Computed values

Formula  Symmetry  System  Method  Result
SrPd2As2  P4/mmm  palladium-site indium, 8.33% In substitution  r²SCAN  lattice constant a 4.256 Å; lattice parameter c 5.782 Å; ⟨d⟩ from the doped site to its 4 NNs 2.730 Å; relative change in volume per atom 3.341 %
Ge9Sn  Cm  -  DFT-LDA  lattice constant a 6.997 Å; b-axis lattice constant 4.069 Å; lattice parameter c 16.62 Å; density 5.472 g/cm^3; average nearest-neighbor distance 2.452 Å; average nearest-neighbor distance around Sn (CN = 4) 2.570 Å